Calculated properties

Task: estimate the HSE06 result for F substituting for O in Ni2SiO4 (Fd-3m) (1 in 16).
Answer: theoretical HOMO-LUMO energy gap ΔEHL 2.111 eV, net spin magnetisation per cell 15 Bohr magnetons and maximum atom-resolved spin moment 1.752 Bohr magnetons

Task: estimate the r2SCAN result for substitutional Ru on the Al site in calcium titanate-type magnesium aluminate (substituted fraction x = 1/12).
Answer: theoretical HOMO-LUMO energy gap ΔEHL 0.663 eV

Q: What does HSE06 give for substitutional Bi on the Te site in SrLaAgSTe2 (Cmcm, orthorhombic) (substituted fraction x = 1/12)?
A: The theoretical HOMO-LUMO energy gap ΔEHL is 0.000 eV.

Task: estimate the optB88-vdW result for Y4Ge7 (P21, monoclinic).
Answer: theoretical HOMO-LUMO energy gap ΔEHL 0.000 eV